[r2SCAN] ordered Hf₀.₃₇₅Zr₀.₃₇₅Ti₀.₂₅N (Cm, No. 8), neutral point defect V(N) (next to 2 Ti and 4 Zr), 48-atom supercell: density of states N(E) averaged over approximately EF ± 0.4 eV = 0.368 states/eV per atom
[r2SCAN] Co₃Cu₂ (Cm, No. 8): density of states N(E) averaged over approximately EF ± 0.4 eV = 0.749 states/eV per atom, near-EF spin polarization = -63.59 %, largest single-site spin moment (m_max) = 1.959 μ_B
[r2SCAN+D3(BJ)-ATM] Sc₄AsS₃(100) (I4/mmm, No. 139), 10.4 Å thick film: surface energy per unit area = 0.83 J/m^2
[r2SCAN] ordered GeS₁.₅Se₀.₅ (Cm, No. 8), point defect I(Se), sublattice concentration 1/6: calculated widest DOS gap near the Fermi level EF = 1.344 eV, calculated gap between the highest occupied and lowest unoccupied levels = 0.188 eV
[AM05] Rb2KAu3Bi2 (R-3m), Sn substituting for Bi, 1 in 8 (remark: doubtful: it includes the strain energy of another functional's geometry): ΔE_sub = 0.18 eV
[LDA] Y₂SSe₂ (Cmcm, No. 63): calculated widest DOS gap near the Fermi level EF = 0.469 eV, calculated gap between the highest occupied and lowest unoccupied levels = 0.469 eV
[r2SCAN+SOC] Sc₅Sb₄Se(100) (Immm, No. 71), 8.1 Å thick film: density of states N(E) averaged over approximately EF ± 0.2 eV = 0.482 states/eV per atom
[r2SCAN] Au₄Bi₄O₄Se₃S (Imm2, No. 44): E_f = -0.68 eV per atom
[rVV10+SOC] BaGa (I4/mmm), (100) surface, 7.3 Å film: density of states N(E) averaged over approximately EF ± 0.2 eV = 1.033 states/eV per atom
[HSE06] Y₅Cu₄Ga(110) (P4/mmm, No. 123), 4.9 Å thick film (remark: doubtful: it includes the strain energy of another functional's geometry): surface energy per unit area = 1.12 J/m^2
[HSE06] Pb₇Se₆Te(001) (C2/m, No. 12), 9.6 Å thick film: CBM depth below vacuum = 3.31 eV
[GAM] TaPtNiCu(100) (I-4m2, No. 119), 3.8 Å thick film: density of states N(E) averaged over approximately EF ± 0.2 eV = 0.441 states/eV per atom
[HSE06] ordered PbS₀.₇₅Se₀.₂₅ (P2/m, No. 10), neutral point defect V(S) (site 2 of 3), 32-atom cell, chemical potentials of the pure elements (remark: doubtful: it includes the strain energy of another functional's geometry): defect formation energy = 2.28 eV
[LDA] TiAl₂ (Pmmn, No. 59): density of states N(E) averaged over approximately EF ± 0.2 eV = 0.733 states/eV per atom
[LDA] AuCu5 (Cmmm), (010) surface, 11.0 Å film (remark: doubtful): density of states N(E) averaged over approximately EF ± 0.2 eV = 0.268 states/eV per atom
[PET-OMat-S (machine-learned potential)] RbMnSe₂ (I-4m2, No. 119), neutral point defect V(Mn), 36-atom cell, chemical potentials of the pure elements: defect formation energy = 1.62 eV
[v2-sregTM] CsCl-type thorium monoantimonide(110), 8.1 Å thick film: work function Φ = 3.61 eV
[r2SCAN] MgNi2O4 (Cmcm), Ge substituting for Ni, 1 in 12: ΔE_sub = -2.59 eV
[r2SCAN] Ag₉Ga₂Sn (P4/mmm, No. 123) (remark: doubtful): density of states N(E) averaged over approximately EF ± 0.4 eV = 0.325 states/eV per atom
[r2SCAN+SOC] RhSn₂ (I4/mcm, No. 140): E_f = -0.35 eV per atom
[BEEF-vdW] Mg₄IrRhSn₂ (P-6m2, No. 187), neutral point defect Rh(Ir), 32-atom supercell: density of states N(E) averaged over approximately EF ± 0.4 eV = 0.388 states/eV per atom
[MS2] Sr8SnPbO12 (R-3): ΔH_mix relative to Sr₄SnO₆ (R-3c) and Sr₄PbO₆ (R-3c) = 0.515 meV per atom
[r2SCAN+D3(BJ)] magnesium orthosilicate(010) (Fddd, No. 70), 9.3 Å thick film: VBM depth below vacuum = 7.68 eV
[HSE06] YSiO (R-3m), neutral Si vacancy, 24-atom cell: calculated gap between the highest occupied and lowest unoccupied levels = 0.000 eV